DFT results

| crystal | space group | functional | result |
|---|---|---|---|
| Zn3CdSSeTe2 | Cm, no. 8 | HSE06 | mean Cd–neighbor distance (4 nearest neighbors) 2.706 angstrom; mean Zn–neighbor distance (4 nearest neighbors) 2.547 angstrom |
| BeCd3Te4 | Cm, no. 8 | r2SCAN | mean Cd–neighbor distance (4 nearest neighbors) 2.823 angstrom |
| Cd4HgSSeTe3 | Cm, no. 8 | r2SCAN | mean Cd–neighbor distance (4 nearest neighbors) 2.730 angstrom; mean Hg–neighbor distance (4 nearest neighbors) 2.821 angstrom |
| Ba2MgCdGa6 | C222, no. 21 | r2SCAN | mean Cd–neighbor distance (4 nearest neighbors) 2.748 angstrom |
| CdHgZn4Se2Te4 | P2, no. 3 | r2SCAN | mean Cd–neighbor distance (4 nearest neighbors) 2.781 angstrom; mean Hg–neighbor distance (4 nearest neighbors) 2.796 angstrom |
| Zn3CdHg2Se4Te2 | Cm, no. 8 | r2SCAN | mean Cd–neighbor distance (4 nearest neighbors) 2.661 angstrom; mean Zn–neighbor distance (4 nearest neighbors) 2.554 angstrom |
| MgCd2ZnTe4 | Cm, no. 8 | HSE06 | mean Cd–neighbor distance (4 nearest neighbors) 2.831 angstrom; mean Mg–neighbor distance (4 nearest neighbors) 2.789 angstrom |
| HgCd2Se3 | Cc | HSE06 | mean Cd–neighbor distance (4 nearest neighbors) 2.661 angstrom |